{"formula": "amorphous SiO₂ surface model (OH coverage = 4.1 nm⁻²)", "case": "band of the O-H stretch of hydrogen-bonded OH bonded to Si (the higher in wavenumber of 2 such; one mode per cell) at the reacting site before the step O-H* + SiMe3(OEt) → O-SiMe2(OEt)* + CH4, A_cell = 1.5 nm²", "xc": "r2SCAN+rVV10", "remark": "such values missed their lab check in r2SCAN+rVV10; one small patch, and a learned potential made the glass; rough for a hydrogen-bonded group", "anharmonicity-corrected wavenumber (Morse model) [1/cm]": 3388}